[PBEsol (partly with r²SCAN force constants) + T-matrix and Boltzmann transport] alpha-Al2O3 (R-3c), S on O's site, charge +4, S relaxed off the site, like an interstitial beside a vacancy, no free-carrier scattering, 1e20 defects/cm³, averaged over directions (remark: the same calculation in r2SCAN missed its lab check on dopants that give free carriers; the defect's scattering is probably a little low): κL reduction at 300 K = 38 %, additional thermal resistivity at 300 K = 17 m K/kW
[HSE06//r²SCAN+rVV10] rearranged amorphous SiO2 with free OH groups after adsorption of 4.1 HF/nm², removal of one surface atom as H2O(g), simulation cell with a 1.45 nm² cross-section parallel to the surface (remark: not checked against measurements; a rebuilt layer, which a real surface needn't reach; an upper bound; one patch of a glass that a learned potential made): energy cost of removal at the easiest site found, with any ligands abstracted from the surface = 0.74 eV
[r²SCAN] hexagonal NTa (P-6m2), Pd diffusion by exchange with a vacancy, on the N sublattice, in a pair with one N vacancy (remark: not checked against measurements; activation energies built on it missed their lab check): activation energy for migration within the (001) plane = 4.07 eV, upper-bound activation energy for migration in three dimensions = 4.70 eV, energy of the highest solute–vacancy exchange transition state above the lowest-energy solute–vacancy pair = 1.01 eV
[r²SCAN] non-crystalline In-Ga oxide of metal composition In:Ga = 3:1, O atom (bonded to 3 In; 2.76 Å from the defect) at an O vacancy with one H 2.6 Å away (charge -1; as H on metal; the missing O was bonded to 3 In; the metals nearest to the vacant site are In at 1.6 Å, In at 2.2 Å, In at 2.5 Å, In at 2.8 Å and Ga at 3.0 Å) (remark: such values missed their lab check; a learned potential made the glass; it may ionize in a larger cell; metals trap two of the electrons, and in HSE06 such forms are almost never as stable as charge +1): ¹⁷O quadrupole coupling constant (C_Q) = 5.32 MHz, EFG tensor asymmetry = 0.35
[ωB97X-D3(BJ)] the transition state of the gas-phase protolysis MoH3Cl + H2 → MoH4 + HCl, triplet path: unsigned imaginary frequency νi = 203 cm-1, Σq_Hirshfeld (atoms of reactant 1) = 0.00 e, total spin population on the atoms of the first reactant = 1.98
[ωB97X-D3(BJ)] Mo(NH2)2Cl3 + NH3 → Mo(NH2)3Cl2 + HCl protolysis transition state in the gas phase, reaction path with 2S+1 = 2: distance between the Mo and Cl atoms of the bond being broken = 3.63 angstrom, Mayer bond index of the breaking Mo···Cl bond = 0.10, distance between the H and N atoms of the bond being broken = 1.37 angstrom, Mayer bond index of the breaking H···N bond = 0.34, Mo-N distance (forming bond) = 2.03 angstrom, Mayer's bond order for the nascent molybdenum-nitrogen bond = 0.89
[r²SCAN] Zr2Si (I4/mcm), interstitial O next to a vacancy of Zr: relaxation volume in a 192-site supercell = 1.7 Å3, nearest defect atom–Zr distance = 2.03 angstrom, O–vacancy-centre distance = 1.79 angstrom
[r²SCAN] cubic Mo3Si (Pm-3n), vanadium diffusion by exchange with a vacancy, on the Mo sublattice, in a pair with one Mo vacancy: Bader charge of V in the lowest-energy configuration = 0.86 e, magnetic moment of V in the lowest-energy state = 0 μ_B, defect-induced volume change upon relaxation, lowest-energy state = -8.4 Å3, nearest vanadium-molybdenum separation in the lowest-energy state = 2.40 angstrom, nearest vanadium-silicon separation in the lowest-energy state = 2.70 angstrom
[rev-vdW-DF2] bilayer of MoSiGeN4 (N-Ge-N-Mo-N-Si-N from the bottom) on WSi2N4 in AbBcBbA CaAbAaC stacking, stacking listed bottom to top, anions in uppercase, layers strained to a common in-plane lattice constant (remark: not checked against measurements): VBM relative to the vacuum level above = -4.795 eV, conduction band minimum relative to the top vacuum level = -3.952 eV
[r²SCAN+rVV10] w-Al0.67Sc0.33N:Y with Y at 16.7% of cation sites, (0001) film, -3% biaxial strain, one Al24Sc16Y8N48 SQS, lowest-barrier unconstrained switching path found, 48 f.u.: transition-state cell volume normalised by the number of cation sites = 24.95 Å3, axial ratio c/a of the saddle-point configuration = 1.600, calculated E_gap (at the transition state) = 3.08 eV
[LAK on r²SCAN geometries] amorphous indium gallium zinc oxide with an atomic ratio of In:Ga:Zn = 1:4:1, Ga atom (bonded to 4 O; 2.78 Å from the defect) at an O vacancy holding one H (charge -1; as H on metal; the missing O was bonded to 1 In, 2 Ga and 1 Zn; nearest metals Zn at 2.1 Å, In at 2.2 Å, Ga at 2.2 Å, Ga at 2.8 Å and Zn at 3.1 Å) (remark: such values missed their lab check; a learned potential made the glass; it may ionize in a larger cell; metals trap two of the electrons, and in HSE06 such forms are almost never as stable as charge +1): ⁷¹Ga quadrupolar coupling constant C_Q = 17.6 MHz
[r²SCAN+rVV10] initially bare (110) surface of rutile GeO2 after exchanging 5.6 oxygen atoms per square nanometer for 2 chlorine atoms apiece, simulation cell with a 1.07 nm² cross-section parallel to the surface (remark: a rebuilt layer, which a real surface needn't reach; from a provisional projection; sensitive to the slab's thickness): average ICOHP per intact Ge–O backbond prior to modification, for raised surface Ge coordinated to 3 added Cl = -5.39 eV, mean ICOHP of unbroken Ge–O backbonds after surface modification (lifted surface Ge bound to 3 added Cl) = -7.53 eV
[ωB97M-V/C-PCM//B3LYP-D4] oxalic-acid-induced cleavage of the Zn-O bond in the Zn(OH)(H2O)2-OSn(OH)3 cluster model of an In, Ga, Zn or Sn oxide (e.g. IGZO or ITO), in aqueous solution, 3 additional explicit waters, etchant concentration 1 mol/L, via initial coordination of the entering group to the metal (remark: this method missed its lab check; includes the metal's uptake of water; the metal may hold too few waters; forms with a further bridge, which can be much lower, were left out): Gibbs free energy of the reactant complex relative to the separated reactants at 25 °C = -130.3 kJ mol⁻¹, ΔG_TS1 relative to the sum of the isolated reactants (Zn–O bond making, T = 25 °C) = -130.3 kJ mol⁻¹, Gibbs free energy of TS2 (Zn–O bond formation) relative to the separated reactants at 25 °C = -146.2 kJ mol⁻¹, Gibbs energy of the 2nd intermediate with respect to the infinitely separated reactants at 25 °C (bond retained, new group other than water coordinated to the metal) = -149.2 kJ mol⁻¹, ΔG(separated reactants → Zn-O cleavage TS3) at 25 °C = -141.6 kJ mol⁻¹
[HSE06] V_Ga near the interface of SiO2 on the polar faces of GaN, in GaN, 3.9 Å from interface 2 (GaN (000-1), N face, against SiO2), 4 N neighbours (remark: one site in one model; this method missed its lab check): effective U for charge state -1 = 0.46 eV
[r²SCAN+rVV10 on r²SCAN geometries] an extra La atom in silicon-rich hydrogenated amorphous silicon nitride (SiN:H) with 13% H, charge +2, Fermi level at mid-gap, mean over cells' lowest sites (remark: not checked against measurements; the glass is a bond-switching model; charge or spin leaves the guest in some cells): solution energy referenced to bulk La = -0.37 eV, incorporation energy relative to an isolated La atom = -4.59 eV
[optB88-vdW//rev-vdW-DF2] reaction MoH2Cp2* → MoH2(cyclo[CCHCHCHCH])(Cp)* + H* on Mo(110) precovered with 11.4 O per nm², 1.75 nm² of surface per periodic cell (remark: the same calculation in rev-vdW-DF2 missed its lab check on clean surfaces' barriers; the layer has a lower arrangement that the search missed; the barrier may be far too high, as the path may not begin at the reactant's lowest pose): TS energy vs. gas-phase reactant = -1.18 eV
[PW6B95-D3(BJ)//ωB97X-D3(BJ)] protonolysis reaction SiH3N(CH3)2(g) + (CH3)3CNH2(g) → SiH3NHC(CH3)3(g) + HN(CH3)2(g) (remark: the same calculation in ωB97M-V missed its lab check on activation energies): activation enthalpy at 298 K relative to the separated reactants on the singlet surface = 103.7 kJ mol⁻¹
[DD-PBE0 on HSE06 geometries] AlN, Ge(Al)–H(i) center, charge +1, spin 1/2, about Cs symmetry, nucleus: Al with 4 N at 1.88 to 1.96 Å and 1 H at 1.99 Å, 1.99 Å from the atom with the most spin, mean of 2 alike (remark: this charge is never the stable one): quadrupole coupling constant CQ(²⁷Al) = 6.48 MHz, atomic spin population (Voronoi partitioning) = 0.004 electrons
[r²SCAN+rVV10] ZB AlN containing 8.33% beryllium and 8.33% zirconium (cation basis), no applied stress, one SQS realization with cell contents Al40Be4Zr4N48: volume/cation = 21.16 Å3
[binary-encounter-Bethe (BEB) theory on G0W0 levels//ωB97X-D3(BJ)] gaseous AsH(tBu), name: (tert-butyl)hydridoarsenic (remark: this method missed its lab check): maximum of the total ionization cross section σ_ion(E) for electron collisions = 16.5 Å²
[rev-vdW-DF2] Al(CH3CH(CH2)CH3)3 adsorbed on Al-terminated RuAl(100) precovered with 1.9 acac per nm², 1.61 nm² cell, acac: acetylacetonate (remark: this method missed its lab check on clean surfaces): adsorption energy E_ads (negative = bound) = -1.86 eV
[r²SCAN+rVV10] (111) surface of cubic bixbyite Y2O3, initially clean, after substitution of 2 Br for each of 3.1 O atoms per nm², simulation cell with a 1.94 nm² cross-section parallel to the surface (remark: a rebuilt layer, which a real surface needn't reach): number of broken back bonds per cell = 2
[B3LYP-D4/C-PCM] TS2 structure on the Y–O cleavage pathway of Y(OH)2(H2O)-OY(OH)2(H2O) (a molecular model of Y2O3) reacting with HF in water, 3 further explicit waters, etchant at 1 mol/L, a path on which the metal first binds the new group; at this point: Y-O breaks: imag. freq. (abs. value) = 108 cm-1
[RPBE + transition-state theory with a kT/h prefactor] threefold-coordinated As with a dangling bond, bonded to one As, one Ga and one In, near the interface of Al2O3 on the As-terminated In0.5Ga0.5As(001) surface, 1.4 Å into the In0.5Ga0.5As from interface 2, the lower As-terminated (001) face of In0.5Ga0.5As against Al2O3, total charge 0, reaction: among the atoms of As-H + HCl, a step that breaks As-H, As-H and Ga-As and forms As-As and H-H (remark: one path at one site in one model; a more direct path may be much lower; not checked against measurements): log₁₀ of the forward reaction rate (s⁻¹) including zero-point energy at 125 °C = -5.0, log₁₀ of the forward reaction rate (s⁻¹) including zero-point energy at 400 °C = 2.5, log10(k_reverse [s⁻¹]) at 125 °C, incl. ZPE = 3.6, log10(k_reverse [s⁻¹]) at 400 °C, incl. ZPE = 7.6
[HSE06] Si vacancy plus 2 H near the interface of SiO2 on Si0.75Ge0.25(001) pseudomorphic to Si, Si0.75Ge0.25 side of interface 1, d = 3.5 Å (remark: one site in one model; this method missed its lab check): trap energy ET − EV for the 0/-1 transition, with respect to the Si0.75Ge0.25 valence band = 0.65 eV
[HSE06] an O vacancy in amorphous In-Ti oxide (In:Ti = 5:1), mean over sites, Fermi level at the conduction band minimum, against ½O2 (remark: a learned potential made the glass; not checked against measurements; single trapped electrons weren't searched, and may be lower in hybrids): charged-state formation energy (q = +2) = 2.70 eV
[PBEsol ΔSCF on r²SCAN+rVV10 geometries] clean Al(111), C atom (in C4H10AlO; bonded to 3 H and Al) of the adsorbed product of the step AlMe2(OiPr) → AlMe(OiPr)* + Me*, adsorbate coverage of 0.91 per nm² (remark: not checked against measurements; the product may have lower forms; the hole is probably overscreened in this small cell): ΔBE (C 1s, adsorbate-free surface WF added) vs. C bonded to 3 H and Al in the gas-phase DMAI monomer, AlMe2(OiPr) = -1.50 eV
[optB88-vdW//rev-vdW-DF2] the reaction MoCl5* + H* → MoCl4* + HCl* on Mo/Si-terminated tetragonal MoSi2(110) (remark: this method puts whole depositions too far uphill): energy of reaction with all species adsorbed separately = 0.68 eV
[LDA on r²SCAN+rVV10 geometries] tetragonal-phase (P4mm) PbTiO3 (001) capacitor with a SrO-ended SrRuO3(001) lower electrode and an Au(001) upper electrode, shorted, 17-cation-plane film with TiO2 terminations, cubic-perovskite SrRuO3 and fcc Au matched to the film in-plane lattice, sharp interfaces, single domain, P pointing toward the bottom interface (remark: the same calculation in HSE06 missed its lab check; the top electrode is strained by up to 5.7%; sensitive to the k-mesh; carriers spilled into the film in r2SCAN+rVV10, so barriers and fields reflect a pinned band edge, not the interface): Φn (P pointing away from the interface) = 0.73 eV, electron Schottky barrier height with polarization pointing toward the interface = -0.33 eV, hole barrier height for polarization directed away from the interface = 0.83 eV, hole barrier Φh at the interface with positive bound polarization charge = 1.89 eV
[HSE06] arsenic-substituted Al0.67Sc0.33N in the wurtzite structure at an anion-site concentration of 8.33%, σ = 0, monodomain, single SQS configuration, Al32Sc16N44As4 (remark: not checked against measurements): piezoelectric constant e33 = 1.67 C/m2, piezoelectric constant e31 = -0.54 C/m2, piezoelectric constant e15 = -0.23 C/m2, e31,eff of a substrate-clamped thin film = -1.27 C/m2
[PBEsol] orthorhombic Al3Ni (Pnma), C(i)–V(Ni) center (remark: not checked against measurements; a host atom left its site as it relaxed): defect formation energy relative to the lowest-energy C site at the Al-rich limit where a native defect becomes spontaneous = 0.00 eV, defect formation energy relative to the lowest-energy C site at the Ni-rich limit where a native defect becomes spontaneous = 1.43 eV, ΔEf relative to the most stable C site (midpoint chemical potentials) = 0.51 eV
[PBE0-D3(BJ)/SMD//B3LYP-D4] aqueous H3O⁺ attack on the Si-O bond of the Si(C2H5)(CH3)2-OSiH3 cluster (silylated oxide or low-k film model) by acid hydrolysis, adduct-free direct pathway, 1 M etchant, 3 added explicit waters (remark: this method missed its lab check; probably too high, as the hydronium must stay beside the bond): Gibbs free energy of the reactant complex relative to the separated reactants at 25 °C = 29.9 kJ mol⁻¹, free-energy barrier from the separated reactants for forming one Si–O bond and cleaving another Si–O bond with 2 hydrogen transfers at 25 °C = 103.7 kJ mol⁻¹, Gibbs free energy of the product complex relative to the separated reactants at 25 °C = 46.1 kJ mol⁻¹